Simulation summary

According to r2SCAN, YAu2Zn4 in Cmmm has an occupation n_4d per Y atom of 2.2, a barycentre of the filled part of the Y 4d band referenced to the Fermi energy of -2.74 eV, an occupation n_5d per Au atom of 9.7, a barycentre of the filled part of the Au 5d band referenced to the Fermi energy of -5.18 eV, an occupation n_3d per Zn atom of 10 and a barycentre of the filled part of the Zn 3d band referenced to the Fermi energy of -7.68 eV.
According to r²SCAN+rVV10, C5H14AsF3O2P2 in P-1 has an occupation n_2p per F atom of 5.6 and a VBM-referenced center of mass of the occupied F 2p partial DOS of -3.83 eV.
According to r²SCAN+rVV10, AsSb2 in No. 12 has an occupation n_4p per As atom of 3.4 and a barycentre of the filled part of the As 4p band referenced to the Fermi energy of -3.51 eV.
According to r2SCAN, SrMg2InGa in I4mm has an occupation n_5s per In atom of 1.5, a barycentre of the filled part of the In 5s band referenced to the Fermi energy of -5.55 eV, an occupation n_5p per In atom of 3.2, a barycentre of the filled part of the In 5p band referenced to the Fermi energy of -1.68 eV, an occupation n_4s per Ga atom of 1.5 and a barycentre of the filled part of the Ga 4s band referenced to the Fermi energy of -6.09 eV.
According to r2SCAN, antifluorite lithia has an occupation n_2p per O atom of 5.5 and a VBM-referenced center of mass of the occupied O 2p partial DOS of -1.17 eV.
According to r2SCAN, cadmium selenate in No. 31 has an occupation n_4d per Cd atom of 9.9, a VBM-referenced center of mass of the occupied Cd 4d partial DOS of -5.76 eV, an occupation n_4p per Se atom of 1.4, a VBM-referenced center of mass of the occupied Se 4p partial DOS of -5.17 eV, an occupation n_2p per O atom of 4.9 and a VBM-referenced center of mass of the occupied O 2p partial DOS of -2.17 eV.
At the r2SCAN level, In5Mn2Ti4 in No. 10 shows an occupation n_5p per In atom of 2.3 and a barycentre of the filled part of the In 5p band referenced to the Fermi energy of -3.15 eV.
At the r²SCAN+rVV10 level, Cl4CuRh in No. 2 shows an occupation n_3d per Cu atom of 9.7, a VBM-referenced center of mass of the occupied Cu 3d partial DOS of -0.99 eV, an occupation n_4d per Rh atom of 7.7, a VBM-referenced center of mass of the occupied Rh 4d partial DOS of -2.81 eV, an occupation n_3p per Cl atom of 5.4 and a VBM-referenced center of mass of the occupied Cl 3p partial DOS of -4.03 eV.
According to r2SCAN, MgAg3 in I4/mmm has an occupation n_4d per Ag atom of 9.9 and a barycentre of the filled part of the Ag 4d band referenced to the Fermi energy of -5.08 eV.
At the r2SCAN level, H10O18S2Zn7 in No. 2 shows an occupation n_2p per O atom of 5.1 and a VBM-referenced center of mass of the occupied O 2p partial DOS of -3.52 eV.
At the r²SCAN+rVV10 level, AuSe3Te4Y8 in No. 166 shows an occupation n_5p per Te atom of 4.6, a barycentre of the filled part of the Te 5p band referenced to the Fermi energy of -4.27 eV, an occupation n_4p per Se atom of 4.6 and a barycentre of the filled part of the Se 4p band referenced to the Fermi energy of -5.12 eV.
At the r2SCAN level, LaPt2TiZn in No. 119 shows an occupation n_5d per Pt atom of 9.0, a barycentre of the filled part of the Pt 5d band referenced to the Fermi energy of -3.83 eV, an occupation n_3d per Zn atom of 10 and a barycentre of the filled part of the Zn 3d band referenced to the Fermi energy of -7.31 eV.
According to r2SCAN, AgCFeSc2 in No. 123 has an occupation n_3d per Sc atom of 1.8, a barycentre of the filled part of the Sc 3d band referenced to the Fermi energy of -2.09 eV, an occupation n_3d per Fe atom of 6.7, a barycentre of the filled part of the Fe 3d band referenced to the Fermi energy of -2.35 eV, an occupation n_4d per Ag atom of 9.7 and a barycentre of the filled part of the Ag 4d band referenced to the Fermi energy of -5.16 eV.
At the r2SCAN level, Au4La3Si4 in No. 71 shows an occupation n_3p per Si atom of 3.0 and a barycentre of the filled part of the Si 3p band referenced to the Fermi energy of -2.90 eV.
According to r2SCAN, Ni4Y3 in No. 71 has an occupation n_4d per Y atom of 2.1, a barycentre of the filled part of the Y 4d band referenced to the Fermi energy of -2.24 eV, an occupation n_3d per Ni atom of 8.9 and a barycentre of the filled part of the Ni 3d band referenced to the Fermi energy of -2.02 eV.
At the r2SCAN level, B2FeNb2Ru5 in No. 127 shows an occupation n_2p per B atom of 2.5 and a barycentre of the filled part of the B 2p band referenced to the Fermi energy of -4.52 eV.